Computed values

1. zb-ZnS(110) with one H₂S per outermost Zn, 1/3 dissociated into SH + H, Ti atom (in Cl3Ti; bonded to 3 Cl, and to S of the surface) of the adsorbed product of the step S-H* + TiCl4 → S-TiCl3* + HCl, 0.82 nm⁻² coverage: r2SCAN on r2SCAN+rVV10 geometries (remark: the surface is metastable, as it has a lower form; the product may have lower forms; less sure, as electrons probably drifted into a level that the hole pulls down) Bader charge on core-ionised Ti, counting the hole's positive charge 1.60 e, Bader electrons gained by the adsorbate upon core-hole creation (overestimates the charge transfer) 0.72
2. O vacancy next to 2 substitutional N on 2 neighboring O sites, near the interface of amorphous HfO₂ on amorphous In₂O₃, 1.3 Å into the a-In₂O₃ from interface 1: HISS (remark: one site in one model; the defect moves or rebonds away from this site; an unsure charge correction; the same calculation in HSE06 missed its lab check) thermodynamic transition level ε(+6/+5) relative to the valence band maximum of amorphous In₂O₃ 1.95 eV
3. wurtzite GaN, B–Mn complex (B_Ga–Mn_Ga), charge +2, Cs symmetry, local vibrational mode: the 2nd highest of 8 found about its light atoms: DFT-r2SCAN change in harmonic wavenumber when the defect's boron-11 atom is replaced by boron-10 30.4 cm⁻¹
4. amorphous In-Ga-O with In:Ga = 1:5, O atom (bonded to 1 In and 2 Ga; 2.89 Å from the defect) at interstitial H (charge -1; as H on metal; nearest metals Ga at 1.5 Å, In at 2.2 Å, Ga at 2.7 Å, Ga at 3.1 Å and Ga at 3.2 Å): HSE06 on r2SCAN geometries (remark: such values missed their lab check; a learned potential made the glass; usually not the lowest form at this charge) ¹⁷O quadrupole coupling C_Q (eQV_zz/h) 5.43 MHz
5. amorphous In-Ga-Zn-O (In:Ga:Zn = 10:1:1), In atom (bonded to 4 O and 1 H; to 4 O without the defect; 2.24 Å from the defect) at an O vacancy holding one H (charge -1; as H on metal; the missing O was bonded to 3 In; nearest metals In at 1.8 Å, In at 2.2 Å, In at 2.2 Å, In at 2.9 Å and In at 3.6 Å): LAK on r2SCAN geometries (remark: such values missed their lab check, which had only other elements; a learned potential made the glass; it may ionize in a larger cell; metals trap two of the electrons, and in HSE06 such forms are almost never as stable as charge +1) indium-115 quadrupolar coupling C_Q 228 MHz
6. In diffusion in bulk fcc Rh: DFT-r2SCAN (remark: this method missed its lab check) relative stability of substitutional In (energy above the lowest-energy In state there) 0.00 eV, excess energy of the In_Rh–V_Rh defect complex over the most favorable In state there 1.55 eV
7. interstitial H near the Al₂O₃/As-terminated GaAs(001) interface, 3.5 Å into the amorphous Al2O3 from interface 2, the lower As-terminated (001) face of GaAs against Al2O3, bonded to 1 O at charge +1, bonded to 1 Al at charge -1, Fermi level at the VBM of GaAs, against H2 molecules: HISS (remark: one site in one model; not checked against measurements) formation energy, charge state +1 0.67 eV, formation energy, charge state -1 0.47 eV
8. F₂ adsorbate on the (110) face of chlorinated rutile TiO₂, 2.6 terminal Cl/nm² and 2.6 bridging Cl/nm², coverage 0.87 per nm², reacted: split into 2 × F (on Ti), 1 F-F bond opened: ωB97M-V//r2SCAN+rVV10 (remark: not checked against measurements; depends on the slab's thickness; other products may be lower) adsorption energy with surface reaction, referenced to the gas-phase molecule (exothermic negative) -5.19 eV
9. hydroxylated monoclinic HfO2(-111), with 2.3 terminal OH and 2.3 bridging OH per nm², intact adsorbed SiI4, coverage 0.76 per nm²: r2SCAN on r2SCAN+rVV10 geometries (remark: partly dissociated, with a bond stretched by over 18%; at best metastable, as a reacted form is lower) ΔVL on adsorption with respect to the adsorbate-free substrate 0.44 eV
10. reaction intermediate of aqueous Sn–N bond cleavage by HF in SnF₃-NHSn(OH)₃, a molecular cluster representing the oxidized surface of Sn nitride, 3 further explicit waters, etchant at 1 mol/L, a path on which the metal first binds the new group; at this point: with the bond whole and a new group other than water on the metal: ωB97M-V/SMD//B3LYP-D4 Wiberg bond index (WBI) for the Sn-N bond to the departing group 0.46, intrinsic atomic orbital (IAO) charge on the Sn center 2.08 e, IAO atomic charge on the departing N atom -0.95 e, Wiberg bond index of the newly formed Sn–O bond 0.51
11. initially unpassivated GaAs(110) with fluorine adsorbed to an areal density of 22.2 atoms/nm², removal of one surface atom as GaF(g), lateral cell area of 1.35 nm²: RPBE//r2SCAN+rVV10 (remark: not checked against measurements; a rebuilt layer, which a real surface needn't reach; an upper bound) lowest removal energy found among the sites, with any ligands supplied by the surface 0.79 eV
12. bare Mo(110), Si atom (bonded to C and 3 Cl) of intact adsorbed SiMeCl3, coverage 0.89 per nm²: PBEsol ΔSCF on r2SCAN+rVV10 geometries (remark: its lab check passed, but had no case like this; at best metastable, as a reacted form is lower) BE(Si 2p3/2) relative to the Fermi edge with single-line experimental calibration 102.75 eV